DFT results

crystal & symmetry & case & theory & remark & result \\
\hline
hexagonal La$_{2}$O$_{3}$ & #164 & yttrium–yttrium complex (Y$_{La}$–Y$_{La}$), charge state 0 & DFT-r2SCAN & - & average Bader charge of 2 O atoms 1.4 Å from the defect center -1.39 e; average Bader charge of 4 O atoms 3.0 Å from the defect center -1.39 e; average Bader charge of 2 La atoms 3.3 Å from the defect center 2.08 e; average Bader charge of 4 O atoms 3.5 Å from the defect center -1.45 e; average Bader charge of 2 La atoms 4.3 Å from the defect center 2.09 e; net atomic charge from Bader analysis for one O atom 4.5 Å from the center of the defect -1.45 e \\
2H-AlN & - & carbon–hafnium complex (C$_{N}$–Hf$_{Al}$), charge -1, spin 1/2, about Cs symmetry, nucleus: C with 3 Al at 1.90 to 1.91 Å and 1 Hf at 2.05 Å, part of the defect, 2.05 Å from the atom with the most spin & PBEsol on HSE06 geometries & rough, as it's sensitive to the k-mesh & carbon-13 contact hyperfine coupling 12.0 MHz; ¹³C anisotropic hyperfine parameter b (A∥ = a + 2b) 0.80 MHz \\
solid Cr(C13H15)2 (C13H15 has SMILES CC(C)(C)[c-]1ccc2ccccc21) & - & molecular crystal, space group P21/c, Z = 2 in the primitive cell & rev-vdW-DF2 & - & average Cr-C bond distance 2.301 Å; shortest C···H contact between neighbouring molecules 2.66 Å; shortest intermolecular d(H···H) 2.21 Å; shortest intermolecular d(C···C) 3.58 Å \\
dissociation of adsorbed PFO into adsorbed PF and O on Rh(100) & - & - & harmonic transition-state theory on r2SCAN+rVV10//rev-vdW-DF2 & the same calculation in rev-vdW-DF2 missed its lab check on barriers & log10 k$_{f}$(200 °C) in s⁻¹ 0.2; log10 k$_{f}$(300 °C) in s⁻¹ 2.4; log10 k$_{f}$(400 °C) in s⁻¹ 4.0; log10 of the reverse rate coefficient in s⁻¹ per surface site at 300 °C, for unit coverages of the reacting species -1.8 \\